[GGA-PBEsol] otherwise H-terminated Si(001)-2×1, band of the twist of GeH2 bonded to two Ge (one mode per cell) at the reacting site after the step Ge2H6(g) → Ge2H5* + H* (at the two atoms of one dimer (bare Si and bare Ge)), cell area 2.4 nm² (remark: not checked against measurements; the product may have lower forms; rough, from few k-points): infrared intensity (per cell, summed over both in-plane directions) = 12 km/mol
[GGA-PBEsol] NH₂/H-terminated GaN(10-10) (one NH₂ on each surface Ga, one H on each surface N), band of the umbrella of CH3 bonded to Si (3 modes per cell) at the reacting site after the step N-H* + SiMe3(NMe2) → N-SiMe3* + HNMe2, cell area 1.0 nm² (remark: not checked against measurements; another conformer than in r2SCAN+rVV10; the product may have lower forms): infrared intensity (per cell, field normal to the surface) = 22 km/mol
[GGA-PBEsol] bare (110)-oriented Mo, band of the symmetric stretch of H bonded to B and Mo (mixed with the antisymmetric Mo-B stretch of B bonded to four Mo; antisymmetric stretch of H bonded to B and Mo; the 3rd highest in wavenumber of 3 such; one mode per cell) at the reacting site after the step BH3 → BH2* + H*, cell area 1.1 nm² (remark: not checked against measurements; the product may have lower forms): infrared intensity (per cell, field normal to the surface) = 0.0 km/mol
[rev-vdW-DF2] low-cristobalite SiO₂(101) (single-silanol coverage: 4.9 nm⁻²), band of the torsion of OH bonded to Si (one mode per cell) at the reacting site before the step Hf-O-H* + GaMe3 → Hf-O-GaMe2* + CH4 (earlier: HfCl4 binds at O-H and loses Cl as HCl, then H2O replaces the grafted group's Cl with OH, releasing HCl (three times)), cell area 1.6 nm² (remark: not checked against measurements): infrared intensity (per cell, field normal to the surface) = 25 km/mol
[GGA-PBEsol] hydroxylated α-Al2O3(0001), with 15.3 bridging OH per nm², band of the skeletal bend at CH bonded to two C (mixed with the C-C stretch of CH bonded to two C; skeletal bend at C bonded to two C and Si; the 2nd highest in wavenumber of 4 such; one mode per cell) at the reacting site after the step O-H* + SiPh(OMe)3 → O-SiPh(OMe)2* + MeOH, 1.4 nm² cell (remark: not checked against measurements; the product may have lower forms; rough, from few k-points): infrared intensity (per cell, summed over both in-plane directions) = 6.4 km/mol
[r2SCAN+rVV10] NH₂/H-terminated AlN(10-10) (one NH₂ on each surface Al, one H on each surface N), band of the Al-N stretch of NH2 bonded to Al (one mode per cell), cell area 0.9 nm² (remark: not checked against measurements): infrared intensity (per cell, field normal to the surface) = 140 km/mol
[rev-vdW-DF2] otherwise H-covered Ge(110), band of the Ge-H stretch of GeH bonded to three Ge (3 modes per cell) at the reacting site after the step BH3(g) → BH2* + H* (at two bonded surface atoms (bare Ge and bare Ge)), 1.4 nm² cell (remark: not checked against measurements; the product may have lower forms): infrared intensity (per cell, field normal to the surface) = 28 km/mol
[r2SCAN+rVV10] bare Si₀.₂₅Ge₀.₇₅(001)-2×1, band of the symmetric As-H stretch of AsH2 bonded to Si (one mode per cell) at the reacting site after the step AsH3(g) → AsH2* + H* (at the two atoms of one dimer (bare Si and bare Si)), cell area 2.5 nm² (remark: not checked against measurements; the product may have lower forms): infrared intensity (per cell, field normal to the surface) = 0.2 km/mol
[rev-vdW-DF2] bare (100) surface of MgO, band of the C-H stretch of CH3 bonded to N (the 2nd highest in wavenumber of 3 such; 2 modes per cell) at the reacting site after the step SiMe3(NMe2) → SiMe3* + NMe2*, cell area 1.4 nm² (remark: not checked against measurements; the product may have lower forms): infrared intensity (per cell, field normal to the surface) = 160 km/mol
[GGA-PBEsol] β-Si₃N₄(0001) covered with NH₂ (6.0 nm⁻²) and NH (6.0 nm⁻²), band of the rock of NH2 bonded to Si (2 modes per cell) at the reacting site before the step N-HfCl(NH2)2* + NH3 → N-Hf(NH2)3* + HCl (earlier: HfCl4 binds at N-H and loses Cl as HCl, then NH3 replaces the grafted group's Cl with NH2, releasing HCl (twice)), cell area 1.5 nm² (remark: not checked against measurements; rough, from few k-points): infrared intensity (per cell, summed over both in-plane directions) = 120 km/mol
[GGA-PBEsol] clean monoclinic ZrO₂(-111) surface, band of the symmetric C-H stretch of CH3 bonded to Si (3 modes per cell) at the reacting site after the step SiMe3(NMe2) → SiMe3* + NMe2*, cell area 1.3 nm² (remark: not checked against measurements; the product may have lower forms; rough, from few k-points): infrared intensity (per cell, summed over both in-plane directions) = 10 km/mol
[rev-vdW-DF2] amorphous InGaZnO4 with 6.9 OH per nm², band of the bend of OH bonded to In and Zn (the higher in wavenumber of 2 such; one mode per cell) at the reacting site before the step O-H* + O-SiH2(NEt2)* → (O)2SiH2* + HNEt2 (earlier: SiH2(NEt2)2 binds at O-H and loses NEt2 as HNEt2), 1.2 nm² cell (remark: not checked against measurements; one small patch, and a learned potential made the glass): infrared intensity (per cell, field normal to the surface) = 0.8 km/mol